r2SCAN gives an ordered alloy with oxygen at a site fraction x = 1/16 on the silicon sublattice of Si (silicon) in Fd-3m, no. 227 (neutral Si15O cell of symmetry Imm2, in shear on (111) along [11-2], other stresses relaxed) (remark: the cell distorts with no load, and only one orientation of that was followed) a d(Si–Si) (most elongated Si–Si bond, shear strain γ = 17.5%) of 2.349 angstrom, a d(Si–Si) (most elongated Si–Si bond, shear strain γ = 21%) of 2.360 angstrom, a d(Si–Si) (most elongated Si–Si bond, shear strain γ = 24.5%) of 2.371 angstrom, a d(Si–Si) (most elongated Si–Si bond, shear strain γ = 28%) of 2.381 angstrom, a d(Si–Si) (most elongated Si–Si bond, shear strain γ = 31.5%) of 2.392 angstrom and a d(Si–Si) (most elongated Si–Si bond, shear strain γ = 35%) of 2.403 angstrom.